DFT results

- SnSiO4 (space group Pc, no. 7): PBEsol+D3(BJ) (remark: doubtful: it includes the strain energy of another functional's geometry) E_form -2.1 eV per atom
- Ag3PS4 (space group Pmn21, no. 31): DFT-PBE (remark: doubtful: it includes the strain energy of another functional's geometry) E_form -0.2 eV per atom